{"compound": "α-cristobalite SiO2(101) surface with OSiMe3 and OH densities of 2.4 and 2.4 nm⁻²", "system": "reaction O-H* + InMe3 → O-InMe2* + CH4 (first ligand exchange), 1.63 nm² supercell", "method": "HSE06-D3(BJ)//r2SCAN+rVV10 with a ωB97M-V cluster correction", "remark": "not checked against measurements", "adsorption energy before reaction (negative if bound) [eV]": -0.74, "reaction energy (from the separated reactants to the separated products) [eV]": -1.16, "reaction energy (from the separated reactants to the adsorbed products, before desorption) [eV]": -1.39, "desorption energy of the gaseous product [eV]": 0.23}